Calculated properties

* Ni₂CuSi in Fm3̄m, cubic: r²SCAN shear modulus of elasticity 39.0 GPa, elastic modulus 111 GPa, Poisson's ratio 0.42, crystal density 8.09 g/cm^3, bulk modulus B 218 GPa, universal anisotropy index A^U 38
* SrCu6Al6 in Immm: r²SCAN shear modulus of elasticity 73.9 GPa, elastic modulus 180 GPa, Poisson's ratio 0.22, crystal density 5.44 g/cm^3, bulk modulus B 105 GPa, universal anisotropy index A^U 0.21